monoclinic Tl2BeI4 (P21, No. 4) was studied in r²SCAN+rVV10, where its electrons per atom (filled shells, Tl 6s) equals 2.0, its band centre from the valence band top (filled shells, Tl 6s) equals -3.97 eV, its electrons per atom (filled shells, Tl 6p) equals 0.9, its electrons per atom (filled shells, I 5p) equals 5.2 and its band centre from the valence band top (filled shells, I 5p) equals -1.53 eV.

Within r2SCAN, Th2TaVN6 (P21/c) is found to have an electrons per atom (filled shells, V 3d) of 3.0, a band centre from the valence band top (filled shells, V 3d) of -3.76 eV, an electrons per atom (filled shells, N 2p) of 4.0 and a band centre from the valence band top (filled shells, N 2p) of -2.99 eV.

Within r²SCAN+U, orthorhombic Cr2ZrO7 (Pnnm, No. 58) is found to have an electrons per atom (filled shells, Cr 3d) of 3.9, a band centre from the Fermi level (filled shells, Cr 3d) of -5.10 eV, an electrons per atom (filled shells, Zr 4d) of 1.7, a band centre from the Fermi level (filled shells, Zr 4d) of -4.98 eV, an electrons per atom (filled shells, O 2p) of 4.8 and a band centre from the Fermi level (filled shells, O 2p) of -4.20 eV.

Within r²SCAN+U, trigonal KNpVCl6 (P-31c, No. 163) is found to have an electrons per atom (filled shells, K 3p) of 6.0, a band centre from the valence band top (filled shells, K 3p) of -13.29 eV, an electrons per atom (filled shells, Np 6d) of 1.6, an electrons per atom (filled shells, Np 5f) of 4.2, a band centre from the valence band top (filled shells, Np 5f) of -0.41 eV and an electrons per atom (filled shells, V 3d) of 3.6.

Within r²SCAN+rVV10, monoclinic C12H8Cl2N2Pb (C2/c, No. 15) is found to have an electrons per atom (filled shells, N 2p) of 3.5, a band centre from the valence band top (filled shells, N 2p) of -4.48 eV, an electrons per atom (filled shells, H 1s) of 0.7, a band centre from the valence band top (filled shells, H 1s) of -5.89 eV, an electrons per atom (filled shells, Pb 6s) of 1.9 and a band centre from the valence band top (filled shells, Pb 6s) of -5.53 eV.

Within r2SCAN, Sc6As2Se3S (C2/m) is found to have an electrons per atom (filled shells, Sc 3d) of 1.9, a band centre from the Fermi level (filled shells, Sc 3d) of -3.32 eV, an electrons per atom (filled shells, As 4s) of 1.6, a band centre from the Fermi level (filled shells, As 4s) of -11.77 eV, an electrons per atom (filled shells, As 4p) of 4.1 and a band centre from the Fermi level (filled shells, As 4p) of -3.58 eV.

Within r²SCAN+U, Ba4MnSb3O12 (Im-3m) is found to have an electrons per atom (filled shells, Sb 5p) of 1.1, a band centre from the Fermi level (filled shells, Sb 5p) of -7.39 eV, an electrons per atom (filled shells, O 2p) of 5.1 and a band centre from the Fermi level (filled shells, O 2p) of -4.88 eV.

triclinic C14H21N3OS (P-1, No. 2) was studied in r²SCAN+rVV10, where its electrons per atom (filled shells, C 2p) equals 2.9, its band centre from the valence band top (filled shells, C 2p) equals -4.43 eV, its electrons per atom (filled shells, H 1s) equals 0.7, its band centre from the valence band top (filled shells, H 1s) equals -5.42 eV, its electrons per atom (filled shells, O 2p) equals 4.7 and its band centre from the valence band top (filled shells, O 2p) equals -3.41 eV.

Within r2SCAN, hexagonal ScNbSnC (P63mc, No. 186) is found to have an electrons per atom (filled shells, Sn 5p) of 2.8, a band centre from the Fermi level (filled shells, Sn 5p) of -3.34 eV, an electrons per atom (filled shells, C 2p) of 3.3 and a band centre from the Fermi level (filled shells, C 2p) of -3.66 eV.

Within r²SCAN+rVV10, monoclinic Tl3La2AcSe6 (C2/m, No. 12) is found to have an electrons per atom (filled shells, Ac 6d) of 1.8, an electrons per atom (filled shells, Ac 5f) of 0.5, a band centre from the valence band top (filled shells, Ac 5f) of -2.80 eV, an electrons per atom (filled shells, Se 4p) of 4.6 and a band centre from the valence band top (filled shells, Se 4p) of -2.02 eV.

hexagonal La6ZnSn2 (P-62m, No. 189) was studied in r2SCAN, where its electrons per atom (filled shells, La 5d) equals 2.3, its band centre from the Fermi level (filled shells, La 5d) equals -1.37 eV, its electrons per atom (filled shells, La 4f) equals 0.1, its band centre from the Fermi level (filled shells, La 4f) equals -0.97 eV, its electrons per atom (filled shells, Zn 3d) equals 9.9 and its band centre from the Fermi level (filled shells, Zn 3d) equals -7.13 eV.

Within r2SCAN, CaNbO2N (P21/c) is found to have an electrons per atom (filled shells, Nb 4d) of 2.7, a band centre from the valence band top (filled shells, Nb 4d) of -4.34 eV, an electrons per atom (filled shells, O 2p) of 5.0, a band centre from the valence band top (filled shells, O 2p) of -4.05 eV, an electrons per atom (filled shells, N 2p) of 4.3 and a band centre from the valence band top (filled shells, N 2p) of -1.83 eV.

Within r²SCAN+rVV10, orthorhombic Y4SnSbN (Cmcm, No. 63) is found to have an electrons per atom (filled shells, Sb 5s) of 1.5, a band centre from the Fermi level (filled shells, Sb 5s) of -10.14 eV, an electrons per atom (filled shells, Sb 5p) of 3.8, a band centre from the Fermi level (filled shells, Sb 5p) of -3.34 eV, an electrons per atom (filled shells, N 2p) of 4.1 and a band centre from the Fermi level (filled shells, N 2p) of -3.99 eV.

Within r²SCAN+rVV10, monoclinic RbAuZrTe3 (P21/m, No. 11) is found to have an electrons per atom (filled shells, Rb 4p) of 6.0, a band centre from the valence band top (filled shells, Rb 4p) of -11.92 eV, an electrons per atom (filled shells, Au 5d) of 9.7, a band centre from the valence band top (filled shells, Au 5d) of -4.67 eV, an electrons per atom (filled shells, Zr 4d) of 2.8 and a band centre from the valence band top (filled shells, Zr 4d) of -3.01 eV.

triclinic C10H10N2O8 (P-1, No. 2) was studied in r²SCAN+rVV10, where its electrons per atom (filled shells, C 2p) equals 2.3, its band centre from the valence band top (filled shells, C 2p) equals -5.30 eV, its electrons per atom (filled shells, H 1s) equals 0.4, its band centre from the valence band top (filled shells, H 1s) equals -7.03 eV, its electrons per atom (filled shells, O 2p) equals 4.7 and its band centre from the valence band top (filled shells, O 2p) equals -3.93 eV.

monoclinic Sc4SbPSe2 (P2/m, No. 10) was studied in r2SCAN, where its electrons per atom (filled shells, P 3p) equals 4.1, its band centre from the Fermi level (filled shells, P 3p) equals -3.55 eV, its electrons per atom (filled shells, Se 4p) equals 4.8 and its band centre from the Fermi level (filled shells, Se 4p) equals -4.74 eV.

trigonal Tl3Sc(BO3)2 (P-3m1, No. 164) was studied in r2SCAN, where its electrons per atom (filled shells, B 2p) equals 1.1, its band centre from the valence band top (filled shells, B 2p) equals -4.56 eV, its electrons per atom (filled shells, O 2p) equals 4.9 and its band centre from the valence band top (filled shells, O 2p) equals -2.82 eV.

Within r²SCAN+rVV10, rhombohedral C6H12PN3 (R3m, No. 160) is found to have an electrons per atom (filled shells, C 2p) of 2.9, a band centre from the valence band top (filled shells, C 2p) of -6.04 eV, an electrons per atom (filled shells, H 1s) of 0.7, a band centre from the valence band top (filled shells, H 1s) of -6.08 eV, an electrons per atom (filled shells, P 3p) of 2.9 and a band centre from the valence band top (filled shells, P 3p) of -2.68 eV.

Within r2SCAN, orthorhombic Sc6IrGa5 (Cmmm, No. 65) is found to have an electrons per atom (filled shells, Ga 4p) of 2.4 and a band centre from the Fermi level (filled shells, Ga 4p) of -2.86 eV.

Within r²SCAN+rVV10, monoclinic K2GaP2 (P21/c, No. 14) is found to have an electrons per atom (filled shells, K 3p) of 6.0, a band centre from the valence band top (filled shells, K 3p) of -14.54 eV, an electrons per atom (filled shells, Ga 4s) of 1.1, a band centre from the valence band top (filled shells, Ga 4s) of -7.22 eV, an electrons per atom (filled shells, Ga 4p) of 2.0 and an electrons per atom (filled shells, P 3p) of 4.1.

Within r2SCAN, monoclinic La8Cu2Au (C2/m, No. 12) is found to have an electrons per atom (filled shells, Au 5d) of 9.5 and a band centre from the Fermi level (filled shells, Au 5d) of -4.94 eV.

Within r2SCAN, Ti6MnGa3 (P21/m) is found to have an electrons per atom (filled shells, Ti 3d) of 2.9, a band centre from the Fermi level (filled shells, Ti 3d) of -1.56 eV, an electrons per atom (filled shells, Mn 3d) of 6.0, a band centre from the Fermi level (filled shells, Mn 3d) of -1.65 eV, an electrons per atom (filled shells, Ga 4s) of 1.2 and a band centre from the Fermi level (filled shells, Ga 4s) of -6.94 eV.

Within r2SCAN, monoclinic BaAg(SO4)2 (C2/m, No. 12) is found to have an electrons per atom (filled shells, O 2p) of 4.9 and a band centre from the valence band top (filled shells, O 2p) of -3.22 eV.

triclinic Cs2H3AsSeO8 (P-1, No. 2) was studied in r2SCAN, where its electrons per atom (filled shells, As 4p) equals 1.3, its band centre from the valence band top (filled shells, As 4p) equals -4.39 eV, its electrons per atom (filled shells, Se 4p) equals 1.4, its band centre from the valence band top (filled shells, Se 4p) equals -4.81 eV, its electrons per atom (filled shells, O 2p) equals 5.0 and its band centre from the valence band top (filled shells, O 2p) equals -1.99 eV.